ordered Si₀.₅Ge₀.₅SbSe₃ (space group R3̄, No. 148), 100% unlike-species pairs, R3̄ ordering by BEEF-vdW => volume per atom 30 Å3/atom
Mo₃Ir₂NiSi₃ (molybdenum iridium nickel silicide) (space group P3m1, No. 156) by LAK => density of states N(E) averaged over approximately EF ± 0.2 eV 0.435 states/eV per atom